With ωB97X-D3(BJ), we obtain for gaseous CrO2(C2H5)Cl (remark: a species has a lower, rearranged form) a molecular dipole moment of 2.96 D.